DFT results

## CrCoAl (space group I4mm)
r²SCAN results
elastic constant C13: 172.1 GPa
elastic constant C33: 259.5 GPa
elastic constant C44: 188.0 GPa
Poisson's ratio (Hill average): 0.261
longitudinal speed of sound in a polycrystal: 7.497 km/s
transverse speed of sound in a polycrystal: 4.265 km/s

## Sc2HfIn (space group P4/mmm)
HSE results
elastic constant C13: 69.25 GPa
elastic constant C33: 90.82 GPa
elastic constant C44: 85.80 GPa
Poisson's ratio (Hill average): 0.250
longitudinal speed of sound in a polycrystal: 4.504 km/s
transverse speed of sound in a polycrystal: 2.599 km/s

## CdIrF₆ (space group R3̄)
GGA-PBEsol results
elastic constant C13: 24.38 GPa
elastic constant C33: 55.35 GPa
elastic constant C44: 25.70 GPa
largest spin moment on one atom: 0.552 μB
Poisson's ratio (Hill average): 0.265
longitudinal speed of sound in a polycrystal: 2.624 km/s

## NaTaO₂ (space group P6₃/mmc)
vdW-DF-C09 results
elastic constant C13: 60.91 GPa
elastic constant C33: 264.9 GPa
elastic constant C44: 90.21 GPa
Poisson's ratio (Hill average): 0.214
longitudinal speed of sound in a polycrystal: 5.976 km/s
transverse speed of sound in a polycrystal: 3.607 km/s

## NbNO₅ (space group P4/nmm)
GGA-PBEsol results
elastic constant C13: 79.07 GPa
elastic constant C44: 46.57 GPa
Poisson's ratio (Hill average): 0.291
longitudinal speed of sound in a polycrystal: 7.791 km/s
transverse speed of sound in a polycrystal: 4.228 km/s
elastic Debye temperature: 639.5 K

## ZnSnSe (space group P3m1)
GGA-PBEsol results
elastic constant C13: 46.45 GPa
elastic constant C33: 94.69 GPa
elastic constant C44: 31.67 GPa
Poisson's ratio (Hill average): 0.306
longitudinal speed of sound in a polycrystal: 3.719 km/s
transverse speed of sound in a polycrystal: 1.968 km/s

## Ag3TlGa2Te6 (space group I-4)
r²SCAN results
elastic constant C13: 36.55 GPa
elastic constant C33: 54.30 GPa
elastic constant C44: 21.17 GPa
Poisson's ratio (Hill average): 0.338
longitudinal speed of sound in a polycrystal: 3.213 km/s
transverse speed of sound in a polycrystal: 1.589 km/s

## ordered VSe₁.₅Te₀.₅ (space group R3m)
r2SCAN+rVV10 results
elastic constant C13: 16.01 GPa
elastic constant C33: 41.25 GPa
elastic constant C44: 13.25 GPa
largest spin moment on one atom: 1.205 μB
Poisson's ratio (Hill average): 0.254

## VTi2Si2C5 (space group P3m1), on the lattice of NbTi2Si2C5
GGA-PBEsol results
elastic constant C13: 93.70 GPa
elastic constant C33: 264.0 GPa
elastic constant C44: 40.51 GPa
largest spin moment on one atom: 0.272 μB
Poisson's ratio (Hill average): 0.314
longitudinal speed of sound in a polycrystal: 8.276 km/s

## ordered Hg₀.₅Zn₀.₅S (space group P6₃mc)
GGA-PBEsol results
elastic constant C13: 48.73 GPa
elastic constant C33: 123.7 GPa
elastic constant C44: 20.77 GPa
Poisson's ratio (Hill average): 0.347
longitudinal speed of sound in a polycrystal: 3.966 km/s
transverse speed of sound in a polycrystal: 1.917 km/s

## AgNi3Cu2 (space group P-3m1)
r²SCAN results
elastic constant C13: 109.0 GPa
elastic constant C33: 300.0 GPa
elastic constant C44: 52.85 GPa
largest spin moment on one atom: 0.534 μB
Poisson's ratio (Hill average): 0.336
longitudinal speed of sound in a polycrystal: 5.157 km/s

## Ni₈Mg (space group I4/mmm), using the Ni₈Al cell parameters
r²SCAN results
elastic constant C13: 168.7 GPa
elastic constant C33: 290.9 GPa
elastic constant C44: 143.7 GPa
largest spin moment on one atom: 0.644 μB
Poisson's ratio (Hill average): 0.294
longitudinal speed of sound in a polycrystal: 6.332 km/s

## PtPd₂Ga (space group P4/mmm)
r²SCAN results
elastic constant C13: 174.5 GPa
elastic constant C33: 252.6 GPa
elastic constant C44: 81.20 GPa
Poisson's ratio (Hill average): 0.368
longitudinal speed of sound in a polycrystal: 4.530 km/s
transverse speed of sound in a polycrystal: 2.070 km/s

## Mg2SnSe4 (space group I-42m)
SG4 results
elastic constant C13: 23.08 GPa
elastic constant C33: 32.37 GPa
elastic constant C44: 19.21 GPa
Poisson's ratio (Hill average): 0.311
longitudinal speed of sound in a polycrystal: 3.022 km/s
transverse speed of sound in a polycrystal: 1.584 km/s

## Sc₅MnPd₄ (space group P4/mmm)
r²SCAN results
elastic constant C13: 78.17 GPa
elastic constant C33: 141.9 GPa
elastic constant C44: 43.12 GPa
largest spin moment on one atom: 3.882 μB
Poisson's ratio (Hill average): 0.319
longitudinal speed of sound in a polycrystal: 4.929 km/s

## MnFe₂PdNi₂ (space group P4mm)
GGA-PBEsol results
elastic constant C13: 159.3 GPa
elastic constant C33: 276.7 GPa
elastic constant C44: 118.1 GPa
largest spin moment on one atom: 3.369 μB
Poisson's ratio (Hill average): 0.298
longitudinal speed of sound in a polycrystal: 5.635 km/s

## Co3Ru4Cu5 (space group P3m1)
GGA-PBEsol results
elastic constant C13: 128.0 GPa
elastic constant C33: 369.9 GPa
elastic constant C44: 77.97 GPa
largest spin moment on one atom: 1.694 μB
Poisson's ratio (Hill average): 0.307
longitudinal speed of sound in a polycrystal: 5.871 km/s

## CdBi2S4 (space group R-3m)
r2SCAN+D3(BJ) results
elastic constant C13: 22.84 GPa
elastic constant C33: 43.99 GPa
elastic constant C44: 17.89 GPa
Poisson's ratio (Hill average): 0.271

## ScAuAg (space group I4mm)
LDA results
elastic constant C13: 101.8 GPa
elastic constant C33: 240.4 GPa
elastic constant C44: 69.82 GPa
Poisson's ratio (Hill average): 0.327

## CTi₂ (space group P3̄m1)
GGA-PBEsol results
elastic constant C13: 48.79 GPa
elastic constant C33: 261.5 GPa
elastic constant C44: 25.87 GPa
Poisson's ratio (Hill average): 0.300

## Pu₅Si₃ (space group I4/mcm)
GGA-PBEsol results
elastic constant C13: 34.51 GPa
elastic constant C33: 118.9 GPa
elastic constant C44: 2.27 GPa
largest spin moment on one atom: 4.920 μB
Poisson's ratio (Hill average): 0.401

## LiScSe₂ (space group P3m1)
r²SCAN results
elastic constant C13: 22.04 GPa
elastic constant C33: 78.40 GPa
elastic constant C44: 2.87 GPa
Poisson's ratio (Hill average): 0.361

## Ca₂PbO₃ (space group P3̄m1)
LDA results
elastic constant C13: 81.36 GPa
elastic constant C33: 215.2 GPa
elastic constant C44: 78.66 GPa
Poisson's ratio (Hill average): 0.255
longitudinal speed of sound in a polycrystal: 5.809 km/s
transverse speed of sound in a polycrystal: 3.330 km/s

## Ni8Zn (space group I4/mmm)
GGA-PBEsol results
elastic constant C13: 177.7 GPa
elastic constant C33: 294.5 GPa
elastic constant C44: 137.4 GPa
largest spin moment on one atom: 0.509 μB
Poisson's ratio (Hill average): 0.305
longitudinal speed of sound in a polycrystal: 6.092 km/s

## BaCoNi₃O₈ (space group R3̄m), using the CaCoNi₃O₈ cell parameters
GGA-PBEsol results
elastic constant C13: 114.3 GPa
elastic constant C33: 193.8 GPa
elastic constant C44: 39.16 GPa
largest spin moment on one atom: 0.239 μB
Poisson's ratio (Hill average): 0.377
longitudinal speed of sound in a polycrystal: 6.304 km/s

## strontium orthosilicate (space group I4/mmm)
vdW-DF-C09 results
elastic constant C13: 87.17 GPa
elastic constant C33: 263.3 GPa
elastic constant C44: 73.83 GPa
Poisson's ratio (Hill average): 0.243
longitudinal speed of sound in a polycrystal: 6.972 km/s
transverse speed of sound in a polycrystal: 4.063 km/s

## ScCu₂Zn (space group P4/mmm)
r²SCAN results
elastic constant C13: 97.62 GPa
elastic constant C33: 147.2 GPa
elastic constant C44: 61.62 GPa
Poisson's ratio (Hill average): 0.327
longitudinal speed of sound in a polycrystal: 4.967 km/s
transverse speed of sound in a polycrystal: 2.518 km/s

## Ir2CuAl (space group P4/mmm)
GGA-PBEsol results
elastic constant C13: 211.1 GPa
elastic constant C33: 356.6 GPa
elastic constant C44: 157.5 GPa
Poisson's ratio (Hill average): 0.317
longitudinal speed of sound in a polycrystal: 5.151 km/s
transverse speed of sound in a polycrystal: 2.666 km/s

## Pt3In (space group I4/mmm)
SOGGA results
elastic constant C13: 212.2 GPa
elastic constant C33: 288.6 GPa
elastic constant C44: 82.39 GPa
Poisson's ratio (Hill average): 0.378
longitudinal speed of sound in a polycrystal: 4.153 km/s
transverse speed of sound in a polycrystal: 1.838 km/s

## Tl₂CdGeS₄ (space group I4̄2m)
r²SCAN results
elastic constant C13: 16.82 GPa
elastic constant C33: 95.55 GPa
elastic constant C44: 8.16 GPa
Poisson's ratio (Hill average): 0.330
longitudinal speed of sound in a polycrystal: 2.871 km/s
transverse speed of sound in a polycrystal: 1.445 km/s

## FePtAl₂ (space group P4/mmm)
LDA results
elastic constant C13: 156.2 GPa
elastic constant C33: 350.9 GPa
elastic constant C44: 123.3 GPa
Poisson's ratio (Hill average): 0.301
longitudinal speed of sound in a polycrystal: 5.822 km/s
transverse speed of sound in a polycrystal: 3.105 km/s

## Ag8Co (space group I4/mmm)
GGA-PBEsol results
remark: not the ground state
elastic constant C13: 110.7 GPa
elastic constant C33: 141.9 GPa
elastic constant C44: 50.85 GPa
largest spin moment on one atom: 1.730 μB
Poisson's ratio (Hill average): 0.379
longitudinal speed of sound in a polycrystal: 3.956 km/s